ωB97M-V/SMD//B3LYP-D4 run on breaking of the Sn-O bond in a cluster model of SnO2, Sn(OH)3-OSn(OH)3, on reaction with HF2⁻ in the aqueous phase, no further explicit waters, etchant at 1 mol/L, a path on which the metal first binds the new group (remark: this method missed its lab check; includes the metal's uptake of water; the metal may hold too few waters; with so few waters the separated reactants lie too high, so the etchant seems too reactive; forms with a further bridge, which can be much lower, were left out) finished: Gibbs free energy of the reactant complex relative to the separated reactants at 25 °C = -16.4 kJ mol⁻¹, free energy of TS1 (Sn–F formation with H transfer) relative to the isolated reactants at 25 °C = -9.4 kJ mol⁻¹, free energy at 25 °C of the intermediate with the bond unbroken and a new non-aqua ligand on the metal centre, relative to the isolated reactants = -60.5 kJ mol⁻¹, free energy of the second transition state (Sn–O bond breaking and hydrogen transfer) with respect to the isolated reactants at 25 °C = 13.6 kJ mol⁻¹, free energy of the product complex with respect to the isolated reactants at 25 °C = -76.4 kJ mol⁻¹
ωB97M-V/SMD//B3LYP-D4 run on aqueous cleavage of the Si-O bond of Si(OH)2(O⁻)-OSiH3 (a cluster model of SiO2 in an alkali) by F⁻, associative pathway, 3 additional explicit waters, etchant concentration 1 mol/L (remark: this method missed its lab check; continuum solvation is poor at so high a charge) finished: Gibbs free energy of the reactant complex relative to the separated reactants at 25 °C = 14.2 kJ mol⁻¹, free energy of the Si–F bond-forming transition state TS1 relative to the isolated reactants at 25 °C = 57.1 kJ mol⁻¹, Gibbs free energy change for forming the intermediate adduct from the separated reactants at 25 °C = 48.4 kJ mol⁻¹, free energy of the second transition state (Si–O bond breaking) relative to the isolated reactants at 25 °C = 57.5 kJ mol⁻¹, free energy of the product complex with respect to the isolated reactants at 25 °C = 25.8 kJ mol⁻¹
ωB97M-V/C-PCM//B3LYP-D4 run on HCl-induced splitting of Si(OSiH3)2(OH)-OSiH3 (SiO2 model cluster) at its Si–O bond under aqueous conditions, direct mechanism with no adduct intermediate, 3 additional explicit waters, preformed etchant complex at 1 mol/L (remark: this method missed its lab check) finished: Gibbs free energy of the reactant complex relative to the separated reactants at 25 °C = 23.5 kJ mol⁻¹, ΔG(25 °C) for separated reactants → TS (Si–O cleavage with Si–Cl formation and 2 H transfers) = 87.2 kJ mol⁻¹, free energy of the product complex with respect to the isolated reactants at 25 °C = 62.2 kJ mol⁻¹
r2SCAN-D4/SMD//B3LYP-D4 run on aqueous cleavage of the Si-N bond of Si(NH2)2(OH)-NHSiH3 (a cluster model of silicon nitride) by HO2⁻ (keeping its O-O bond), associative pathway, 3 additional explicit waters, etchant concentration 1 mol/L (remark: this method missed its lab check) finished: Gibbs free energy of the reactant complex relative to the separated reactants at 25 °C = -7.4 kJ mol⁻¹, free energy of the Si–O bond-forming transition state TS1 relative to the isolated reactants at 25 °C = 35.5 kJ mol⁻¹, Gibbs free energy of the first intermediate (adduct) relative to the separated reactants at 25 °C = -9.6 kJ mol⁻¹, Gibbs free energy of the second intermediate (adduct) relative to the separated reactants at 25 °C = 19.1 kJ mol⁻¹, G_rel of the 3rd TS (Si-N bond-breaking step, T = 25 °C, zero at isolated reactants) = 33.0 kJ mol⁻¹, free energy of the product complex with respect to the isolated reactants at 25 °C = -18.5 kJ mol⁻¹
LC-ωPBE-D3(BJ)/SMD//B3LYP-D4 run on aqueous-phase reaction of NH3 with SiH2(SiH3)-SiH3 (Si cluster model) that breaks the Si-Si bond, direct mechanism with no adduct intermediate, 3 additional explicit waters, etchant concentration 1 mol/L (remark: this method missed its lab check) finished: Gibbs free energy of the reactant complex relative to the separated reactants at 25 °C = 30.8 kJ mol⁻¹, free energy of activation for step 1 (Si-Si bond rupture with Si-N bond formation) relative to the separate reactants at 25 °C = 155.8 kJ mol⁻¹, ΔG(separated reactants → intermediate) at 25 °C, with the bond cleaved and a new substituent on the central atom = 151.5 kJ mol⁻¹, free energy at 25 °C of the second activated complex (2 hydrogen transfers) relative to the sum of the individual reactant free energies = 157.4 kJ mol⁻¹, free energy of the product complex with respect to the isolated reactants at 25 °C = -17.3 kJ mol⁻¹
ωB97M-V/C-PCM//B3LYP-D4 run on aqueous reaction Si(OH)2NH(SiH2NH)2 (ring cluster model of silicon nitride) + HF2⁻ with Si–N cleavage at Si(OH)2-NH, associative pathway, 3 additional explicit waters, etchant concentration 1 mol/L (remark: this method missed its lab check) finished: Gibbs free energy of the reactant complex relative to the separated reactants at 25 °C = 12.9 kJ mol⁻¹, free energy of the Si–F bond-forming transition state TS1 relative to the isolated reactants at 25 °C = 67.0 kJ mol⁻¹, Gibbs free energy change for forming the intermediate adduct from the separated reactants at 25 °C = 15.9 kJ mol⁻¹, free energy of the second transition state (Si–N bond breaking) relative to the isolated reactants at 25 °C = 12.5 kJ mol⁻¹, free energy of the product complex with respect to the isolated reactants at 25 °C = -36.1 kJ mol⁻¹
LC-ωPBE-D3(BJ)/SMD//B3LYP-D4 run on cleavage of the Si–N bond of the silicon nitride cluster model Si(OH)2F-NHSiH3 by H3PO4 in aqueous solution, associative pathway, 3 additional explicit waters, etchant concentration 1 mol/L (remark: this method missed its lab check) finished: Gibbs free energy of the reactant complex relative to the separated reactants at 25 °C = 14.8 kJ mol⁻¹, free energy of the Si–O bond-forming transition state TS1 relative to the isolated reactants at 25 °C = 30.9 kJ mol⁻¹, Gibbs free energy of the first intermediate (adduct) relative to the separated reactants at 25 °C = 17.8 kJ mol⁻¹, Gibbs free energy of the second transition state (H transfer) relative to the separated reactants at 25 °C = 27.0 kJ mol⁻¹, Gibbs free energy of the second intermediate (adduct) relative to the separated reactants at 25 °C = -2.7 kJ mol⁻¹, G_rel of the 3rd TS (Si-N bond-breaking step, T = 25 °C, zero at isolated reactants) = 21.8 kJ mol⁻¹
r2SCAN-D4/SMD//B3LYP-D4 run on the aqueous oxidation of the Si-Si bond of SiH2-SiH2 in the ring SiH2(SiH2)3 (a cluster model of amorphous silicon) by H2O2, 3 further explicit waters, etchant at 1 mol/L, one-step oxidation (remark: this method missed its lab check) finished: Gibbs free energy of the reactant complex relative to the separated reactants at 25 °C = 28.1 kJ mol⁻¹, Gibbs energy of the transition state relative to the separated reactants (2 Si-O bonds form, Si-Si breaks, O-O breaks and 3 H transfers, 25 °C) = 66.6 kJ/mol, free energy of the product complex with respect to the isolated reactants at 25 °C = -497.2 kJ mol⁻¹
PBE0-D3(BJ)/SMD//B3LYP-D4 run on aqueous cleavage of the B-O bond of B(OH)2-OSi(OH)3 (a cluster model of borosilicate glass) by water (helped by ethylenediamine), associative pathway, 3 additional explicit waters, etchant concentration 1 mol/L (remark: this method missed its lab check) finished: Gibbs free energy of the reactant complex relative to the separated reactants at 25 °C = -11.5 kJ mol⁻¹, free energy of the B–O bond-forming transition state TS1 relative to the isolated reactants at 25 °C = 27.6 kJ mol⁻¹, Gibbs free energy of the first intermediate (adduct) relative to the separated reactants at 25 °C = 22.1 kJ mol⁻¹, Gibbs free energy of the second intermediate (adduct) relative to the separated reactants at 25 °C = -19.2 kJ mol⁻¹, G_rel of the 3rd TS (B-O bond-breaking step, T = 25 °C, zero at isolated reactants) = 25.9 kJ mol⁻¹, free energy of the product complex with respect to the isolated reactants at 25 °C = -15.4 kJ mol⁻¹
r2SCAN-D4/SMD//B3LYP-D4 run on aqueous-phase reaction of SiH3-OH with F⁻ that breaks the Si–O bond, associative pathway, 3 additional explicit waters, etchant concentration 1 mol/L (remark: this method missed its lab check) finished: Gibbs free energy of the reactant complex relative to the separated reactants at 25 °C = 14.5 kJ mol⁻¹, free energy of the Si–F bond-forming transition state TS1 relative to the isolated reactants at 25 °C = 36.7 kJ mol⁻¹, Gibbs free energy change for forming the intermediate adduct from the separated reactants at 25 °C = 28.7 kJ mol⁻¹, free energy of the product complex with respect to the isolated reactants at 25 °C = 29.7 kJ mol⁻¹
ωB97M-V/C-PCM//B3LYP-D4 run on HCl-induced splitting of Ga(OH)2(H2O)-OGa(OH)2(H2O) (Ga2O3 model cluster) at its Ga–O bond under aqueous conditions, 3 additional explicit water molecules, 1 M preassociated etchant, incoming ligand binds to the metal first (remark: this method missed its lab check; includes the metal's uptake of water; the metal may hold too few waters; forms with a further bridge, which can be much lower, were left out) finished: Gibbs free energy of the reactant complex relative to the separated reactants at 25 °C = -42.0 kJ mol⁻¹, free energy of the Ga–Cl bond-forming transition state TS1 relative to the isolated reactants at 25 °C = -13.7 kJ mol⁻¹, free energy at 25 °C of the intermediate with the bond unbroken and a new non-aqua ligand on the metal centre, relative to the isolated reactants = -61.9 kJ mol⁻¹, free energy of the second transition state (Ga–O bond breaking) relative to the isolated reactants at 25 °C = -36.1 kJ mol⁻¹, free energy of the product complex with respect to the isolated reactants at 25 °C = -36.4 kJ mol⁻¹
ωB97M-V/C-PCM//B3LYP-D4 run on rupture of the Si–N linkage of Si(NH2)3–NHSiF3 (a molecular model of silicon nitride) on reaction with the F⁻ ion in water, associative pathway, 3 additional explicit waters, etchant concentration 1 mol/L (remark: this method missed its lab check) finished: Gibbs free energy of the reactant complex relative to the separated reactants at 25 °C = 30.7 kJ mol⁻¹, free energy of the Si–F bond-forming transition state TS1 relative to the isolated reactants at 25 °C = 56.3 kJ mol⁻¹, Gibbs free energy change for forming the intermediate adduct from the separated reactants at 25 °C = 41.0 kJ mol⁻¹, free energy of the second transition state (Si–N bond breaking) relative to the isolated reactants at 25 °C = 79.1 kJ mol⁻¹, free energy of the product complex with respect to the isolated reactants at 25 °C = 21.6 kJ mol⁻¹
ωB97M-V/C-PCM//B3LYP-D4 run on aqueous cleavage of the Sn-O bond of Sn(OH)3-OIn(OH)2(H2O) (a cluster model of an oxide of In, Ga, Zn or Sn, such as IGZO or ITO) by F⁻, plus 3 explicit H2O, etchant conc. 1 M, route beginning with attachment of the incoming group to the metal (remark: this method missed its lab check; includes the metal's uptake of water; the metal may hold too few waters; forms with a further bridge, which can be much lower, were left out) finished: Gibbs free energy of the reactant complex relative to the separated reactants at 25 °C = -73.5 kJ mol⁻¹, free energy of the Sn–F bond-forming transition state TS1 relative to the isolated reactants at 25 °C = -55.5 kJ mol⁻¹, free energy at 25 °C of the intermediate with the bond unbroken and a new non-aqua ligand on the metal centre, relative to the isolated reactants = -123.0 kJ mol⁻¹, free energy of the second transition state (Sn–O bond breaking) relative to the isolated reactants at 25 °C = -76.6 kJ mol⁻¹, free energy of the product complex with respect to the isolated reactants at 25 °C = -78.4 kJ mol⁻¹
ωB97M-V/C-PCM//B3LYP-D4 run on oxidative reaction of CH3C(O)OOH with the Ge–Ge linkage of GeH(GeH3)(OH)–GeH3 (a molecular model of germanium) in aqueous medium, stepwise oxidation mechanism, 3 additional explicit waters, etchant concentration 1 mol/L (remark: this method missed its lab check) finished: Gibbs free energy of the reactant complex relative to the separated reactants at 25 °C = 24.9 kJ mol⁻¹, G(TS1) − ΣG(isolated reactants) at 25 °C (Ge–O bond formation and 2 H transfers) = 92.5 kJ mol⁻¹, Gibbs free energy of the first intermediate (adduct) relative to the separated reactants at 25 °C = 92.3 kJ mol⁻¹, Gibbs free energy of the second intermediate (adduct) relative to the separated reactants at 25 °C = 21.4 kJ mol⁻¹, free energy of the product complex with respect to the isolated reactants at 25 °C = -346.3 kJ mol⁻¹
r2SCAN-D4/SMD//B3LYP-D4 run on attack by HF(aq) on the SiON model cluster Si(NH2)2(OH)-OSiH3 with rupture of the Si–O bond, associative pathway, 3 additional explicit waters, etchant concentration 1 mol/L (remark: this method missed its lab check) finished: Gibbs free energy of the reactant complex relative to the separated reactants at 25 °C = -9.8 kJ mol⁻¹, free energy of the Si–O bond-forming transition state TS1 relative to the isolated reactants at 25 °C = 18.9 kJ mol⁻¹, Gibbs free energy of the first intermediate (adduct) relative to the separated reactants at 25 °C = -8.0 kJ mol⁻¹, free energy at 25 °C of the second activated complex (2 hydrogen transfers) relative to the sum of the individual reactant free energies = -0.3 kJ mol⁻¹, Gibbs free energy of the second intermediate (adduct) relative to the separated reactants at 25 °C = -9.9 kJ mol⁻¹, ΔG‡ of TS3 (step with 3 H transfers) with respect to the separated reactants at 25 °C = -7.5 kJ mol⁻¹
ωB97M-V/SMD//B3LYP-D4 run on rupture of the Si–N linkage of SiF3–N(SiH3)2 (a molecular model of silicon nitride) on reaction with the F⁻ ion in water, associative pathway, 3 additional explicit waters, etchant concentration 1 mol/L (remark: this method missed its lab check) finished: Gibbs free energy of the reactant complex relative to the separated reactants at 25 °C = 37.7 kJ mol⁻¹, Gibbs free energy of the first intermediate (adduct) relative to the separated reactants at 25 °C = -31.2 kJ mol⁻¹, Gibbs free energy of TS2 (Si–O bond formation) relative to the separated reactants at 25 °C = -11.2 kJ mol⁻¹, Gibbs free energy of the second intermediate (adduct) relative to the separated reactants at 25 °C = -18.5 kJ mol⁻¹, ΔG‡ of TS3 (step with 3 H transfers) with respect to the separated reactants at 25 °C = 29.7 kJ mol⁻¹, Gibbs energy ΔG at 25 °C of the third intermediate (an adduct) referenced to infinitely separated reactants = -34.2 kJ mol⁻¹
PBE0-D3(BJ)/SMD//B3LYP-D4 run on the aqueous cleavage of the Si-Si bond of SiH-Si across the dimer of a nine-atom cage cut from Si(100) and capped with H (a cluster model of silicon) by OH⁻, 3 further explicit waters, etchant at 1 mol/L, associative path (remark: this method missed its lab check) finished: Gibbs free energy of the reactant complex relative to the separated reactants at 25 °C = 32.3 kJ mol⁻¹, free energy of the Si–O bond-forming transition state TS1 relative to the isolated reactants at 25 °C = 52.9 kJ mol⁻¹, Gibbs free energy of the first intermediate (adduct) relative to the separated reactants at 25 °C = 36.0 kJ mol⁻¹, free energy of the second transition state (Si–Si bond breaking) with respect to the isolated reactants at 25 °C = 48.6 kJ mol⁻¹, ΔG of the second intermediate vs. separated reactants (bond broken, new group bound to the center, 25 °C) = 13.6 kJ mol⁻¹, Gibbs free energy of TS3 (H transfer) relative to the separated reactants at 25 °C = 20.4 kJ mol⁻¹
LC-ωPBE-D3(BJ)/SMD//B3LYP-D4 run on HF-induced splitting of Ge(OH)2F-SiH3 (SiGe model cluster) at its Ge–Si bond under aqueous conditions, associative pathway, 3 additional explicit waters, etchant concentration 1 mol/L (remark: this method missed its lab check) finished: Gibbs free energy of the reactant complex relative to the separated reactants at 25 °C = 22.6 kJ mol⁻¹, G(TS1) − ΣG(isolated reactants) at 25 °C (Ge–F bond formation and 2 H transfers) = 31.6 kJ mol⁻¹, Gibbs free energy change for forming the intermediate adduct from the separated reactants at 25 °C = 25.7 kJ mol⁻¹, free energy of the second transition state (Ge–Si bond breaking and hydrogen transfer) with respect to the isolated reactants at 25 °C = 196.1 kJ mol⁻¹, free energy of the product complex with respect to the isolated reactants at 25 °C = 7.0 kJ mol⁻¹
LC-ωPBE-D3(BJ)/SMD//B3LYP-D4 run on aqueous oxidation of the Si-Si bond of SiH(GeH3)(SiH3)-SiH3 (a cluster model of SiGe) by HO2⁻, stepwise oxidation mechanism, 3 additional explicit waters, etchant concentration 1 mol/L (remark: this method missed its lab check) finished: Gibbs free energy of the reactant complex relative to the separated reactants at 25 °C = 30.7 kJ mol⁻¹, G(intermediate) − G(separated reactants) with the bond still intact at 25 °C = 23.8 kJ mol⁻¹, ΔG(isolated reactants → TS2) at 25 °C (Si-O forms while Si-Si and O-O break in TS2) = 71.5 kJ mol⁻¹, free energy of the product complex with respect to the isolated reactants at 25 °C = -470.4 kJ mol⁻¹
ωB97M-V/SMD//B3LYP-D4 run on germanium–hydrogen bond cleavage by HF in aqueous media for germanium modeled as a Ge(GeH3)2F–H cluster, associative pathway, 3 additional explicit waters, etchant concentration 1 mol/L (remark: this method missed its lab check) finished: Gibbs free energy of the reactant complex relative to the separated reactants at 25 °C = 26.3 kJ mol⁻¹, Gibbs free energy change for forming the intermediate adduct from the separated reactants at 25 °C = 44.9 kJ mol⁻¹, ΔG‡ of TS2 (Ge–H scission with H transfer, 25 °C) measured from the separated reactants = 122.3 kJ mol⁻¹, free energy of the product complex with respect to the isolated reactants at 25 °C = -3.3 kJ mol⁻¹
ωB97M-V/C-PCM//B3LYP-D4 run on aqueous-phase scission of the germanium–silicon bond in GeHF2-SiH3 (a molecular model for SiGe) by the F⁻ ion, associative pathway, 3 additional explicit waters, etchant concentration 1 mol/L (remark: this method missed its lab check) finished: Gibbs free energy of the reactant complex relative to the separated reactants at 25 °C = 17.8 kJ mol⁻¹, Gibbs free energy of the first intermediate (adduct) relative to the separated reactants at 25 °C = -5.3 kJ mol⁻¹, Gibbs free energy of TS2 (Ge–O bond formation) relative to the separated reactants at 25 °C = 44.0 kJ mol⁻¹, Gibbs free energy of the second intermediate (adduct) relative to the separated reactants at 25 °C = 43.3 kJ mol⁻¹, G_rel of the 3rd TS (Ge-Si bond-breaking step, T = 25 °C, zero at isolated reactants) = 133.7 kJ mol⁻¹, relative Gibbs energy of IM3 at 25 °C (bond broken, new group bound to the center, separated reactants = 0) = 119.5 kJ mol⁻¹
PBE0-D3(BJ)/SMD//B3LYP-D4 run on the aqueous cleavage of the Si-Ge bond of SiH2(GeH3)-GeH3 (a cluster model of SiGe) by water, 3 further explicit waters, in pure water, associative path (remark: this method missed its lab check) finished: Gibbs free energy of the reactant complex relative to the separated reactants at 25 °C = 17.7 kJ mol⁻¹, Gibbs free energy of the first intermediate (adduct) relative to the separated reactants at 25 °C = 106.5 kJ mol⁻¹, free energy of the second transition state (Si–Ge bond breaking) relative to the isolated reactants at 25 °C = 113.0 kJ mol⁻¹, ΔG of the second intermediate vs. separated reactants (bond broken, new group bound to the center, 25 °C) = 97.3 kJ mol⁻¹, ΔG‡ of TS3 (step with 2 H transfers) with respect to the separated reactants at 25 °C = 92.9 kJ mol⁻¹, free energy of the product complex with respect to the isolated reactants at 25 °C = -21.0 kJ mol⁻¹
ωB97M-V/C-PCM//B3LYP-D4 run on aqueous-phase Si–O bond scission in the SiO2 cluster model Si(OH)3-OSiH3 by HF in the presence of H3PO4, 3 additional explicit water molecules, 1 M preassociated etchant, associative pathway (remark: this method missed its lab check) finished: Gibbs free energy of the reactant complex relative to the separated reactants at 25 °C = 27.8 kJ mol⁻¹, free energy of the Si–F bond-forming transition state TS1 relative to the isolated reactants at 25 °C = 58.6 kJ mol⁻¹, Gibbs free energy of the first intermediate (adduct) relative to the separated reactants at 25 °C = 36.1 kJ mol⁻¹, Gibbs free energy of the second intermediate (adduct) relative to the separated reactants at 25 °C = 47.4 kJ mol⁻¹, free energy of the product complex with respect to the isolated reactants at 25 °C = 32.3 kJ mol⁻¹
ωB97M-V/SMD//B3LYP-D4 run on Si nitride Si-N bond cleavage by H3PO4 + H3O⁺ (Si(NHSiH3)3-NH2 cluster, water as solvent), 3 additional explicit water molecules, 1 M preassociated etchant, associative pathway (remark: this method missed its lab check) finished: Gibbs free energy of the reactant complex relative to the separated reactants at 25 °C = -8.9 kJ mol⁻¹, Gibbs free energy of the first intermediate (adduct) relative to the separated reactants at 25 °C = -20.9 kJ mol⁻¹, Gibbs free energy of the second transition state (H transfer) relative to the separated reactants at 25 °C = -20.8 kJ mol⁻¹, Gibbs free energy of the second intermediate (adduct) relative to the separated reactants at 25 °C = -51.7 kJ mol⁻¹, G_rel of the 3rd TS (Si-N bond-breaking step, T = 25 °C, zero at isolated reactants) = -35.5 kJ mol⁻¹, free energy of the product complex with respect to the isolated reactants at 25 °C = -94.1 kJ mol⁻¹